DFT results

We ran HSE on I$_{4}$K$_{2}$O$_{11}$ [C2/c] and found that its calculated direct gap E$_{g}$^dir is 5.30 eV and its ρ is 3.46 g/cm3. When the (10-10) surface of W2Mo2C3 [P63/mmc] is calculated with GGA-PBEsol, the work function φ is 4.96 eV. We ran r²SCAN on Au4Be3 [R3] and found that its average volume per atom is 14.3 Å^3/atom. When GaGeSe [P3m1] is calculated with r2SCAN+D4, the magnetic moment per atom is 0.00 μ_B/atom. We ran r²SCAN on B$_{2}$C$_{2}$Hf$_{3}$ [R$\bar{3}$m] and found that its bulk resistivity at room temperature is 13.7 μΩ cm. We ran HSE on Y$_{2}$O$_{2}$Te (yttrium oxytelluride) [I4/mmm] and found that its calculated direct gap E$_{g}$^dir is 3.05 eV and its ρ is 5.88 g/cm3. We ran r2SCAN, harmonic on Os11IrSi12 [P3] and found that its lowest zone-centre optical mode frequency calculated with r2SCAN (negative if imaginary) is 51 cm-1, its highest zone-centre mode frequency from r²SCAN, neglecting LO–TO splitting is 502 cm-1, its r2SCAN frequency of the softest cell-doubling mode (imaginary shown as negative) is 20 cm-1, its r2SCAN imaginary soft-mode frequency (most negative value, 0 if none) is 0 cm-1, its max. phonon freq. (r2SCAN) is 508 cm-1 and its average phonon frequency ⟨ω⟩ calculated with r2SCAN is 248 cm-1. When BaMg2Sb2 [P-3m1] (carriers: electrons) is calculated with PBEsol, with HSE06's band energies, the electron mobility along the highest-mobility axis (full matrix elements) is 120 cm²/(V s), the in-plane (basal) mobility of electrons in a uniaxial crystal is 120 cm²/(V s), the electron mobility along the c axis of a tetragonal, trigonal or hexagonal crystal is 34 cm²/(V s), the μ(m*$_{DOS}$/m$_{0}$)^(3/2) for electrons is 120 cm²/(V s), the electron momentum relaxation time is 18 fs and the absolute value of the Seebeck coefficient S at n = 10¹⁸ cm⁻³ (n-type, same model) is 490 μV K⁻¹. When a (210) slab of AuInTi [F$\bar{4}$3m] is calculated with r²SCAN, the surface energy per unit area is 1.50 J/m^2. When CdSnP$_{2}$ (cadmium tin phosphide) [P$\bar{4}$m2] (temperature: 300, grain: 20, mass of: Cd, mass: 65.4) is calculated with Boltzmann equation in PET-MAD, on a structure that the potential relaxed and DFT didn't, with Cd's mass set to 65.4, the average lattice thermal conductivity at room temperature from the Boltzmann transport equation (machine-learned potential, mass of one element changed) is 30.04 W/(m K), the largest principal value of the MLIP-BTE lattice thermal conductivity tensor at room temperature after mass substitution on one element is 30.75 W/(m K), the smallest principal value of the MLIP-based BTE lattice thermal conductivity tensor at room temperature with the mass of one element artificially altered is 28.62 W/(m K), the κ$_{L}$,max/κ$_{L}$,min at room temperature with the mass of one element altered (MLIP, BTE) is 1.07, the directionally averaged lattice thermal conductivity of the isotopically pure crystal at room temperature from the Boltzmann transport equation using a machine-learned interatomic potential, with a modified mass for one element is 32.82 W/(m K) and the mean relative phonon linewidth at room temperature (BTE, machine-learning potential, one element's mass changed) is 0.44 %. We ran HSE on P$_{7}$V$_{4}$ [P$\bar{4}$m2] and found that its calculated bandgap energy is 0.00 eV. When gamma-Bi$_{2}$MoO$_{6}$ is calculated with Meep, on r2SCAN+U with the gap of HSE06, the polarization extinction ratio (PER) of the wire grid at 248 nm is 27.2 dB and the wire-grid transmission for the passed polarisation at 248 nm is 41 %. We ran r²SCAN on a (01$\bar{1}$2) slab of BeCaO$_{2}$ [P3$_{1}$21] and found that its surface energy per unit area is 1.36 J/m^2. We ran r2SCAN+rVV10 on ScZr3Te4 [P-3m1] and found that its enthalpy of formation is -1.06 eV per atom. We ran HSE on Ga$_{2}$Ge$_{3}$La$_{3}$Li$_{2}$O$_{5}$ [R$\bar{3}$m] and found that its calculated bandgap energy is 0.00 eV. We ran r²SCAN on Ca9Sn3O2 [P-3m1] and found that its κ$_{L}$ along the highest-κ direction at room temperature (r2SCAN, BTE) is 4.35 W/(m K). When CuLi$_{2}$Se$_{4}$Ta [P$\bar{4}$2m] is calculated with HSE, the static dielectric constant κ is 4.6. We ran AMSET without the carriers' screening of phonons (r2SCAN's bands fitted to HSE06's, with spin-orbit coupling) on Ag$_{3}$TaTe$_{4}$ [P$\bar{4}$3m] (temperature: 900, bands: hse06, carriers: electrons, doping: 19) and found that its AMSET-predicted Seebeck coefficient α at 900 K for 10¹⁹ cm⁻³ electron doping is -539 μV K⁻¹, its (S²σ)_max (n-type, T = 900 K, AMSET) is 11.5 μW/(cm K²), its AMSET-calculated best-axis power factor (PF) at 900 K, maximized over electron concentration is 11.5 μW/(cm K²), its n-type power factor anisotropy at 900 K (AMSET, best-axis peak over worst-axis value at the same doping) is 1.0 and its maximum n-type thermoelectric figure of merit at 900 K for an assumed κ$_{L}$ is 0.85. When a (170) slab of CuF$_{2}$O$_{2}$Rb$_{3}$ [Cmcm] is calculated with r2SCAN+rVV10, the surface energy per unit area is 0.39 J/m^2. When Ba$_{2}$O$_{6}$TeZr [R3m] is calculated with r²SCAN, the enthalpy of formation is -2.70 eV per atom. We ran a photodiode's simulation (drift-diffusion, with HSE06's gap and AMSET on r2SCAN's bands) on AgBS$_{2}$ [I$\bar{4}$2d] (wavelength: 355, thickness: 2000, diameter: 80, bias: 5, gap: HSE06, bands: semilocal) and found that its photodiode 3 dB bandwidth is 3.98 GHz, its quantum efficiency at a wavelength of 355 nm is 57 %, its bandwidth-efficiency product (BEP) is 2.25 GHz and its J$_{sat}$ is 588.0 A/cm². We ran r²SCAN on AgAs$_{6}$ [R$\bar{3}$] and found that its bulk elastic modulus is 29 GPa. We ran r²SCAN on CuAu2TaTeSe3 [Cm] and found that its ρ is 7.74 g/cm3 and its E$_{coh}$ per atom is 3.98 eV per atom. We ran r2SCAN+U on Ca2V2O7 [P21/c] and found that its average volume per atom is 14.7 Å^3/atom.